Calculated properties

Nb3PN [Cmcm], (130) surface; r2SCAN; work function: 3.76 eV
Sc3BiO [Pm-3m]; r²SCAN+rVV10; density: 6.64 g/cm³; energy above competing phases: 239 meV/atom; cohesive energy: 5.08 eV/atom; states at Fermi level: 1.05 per eV per atom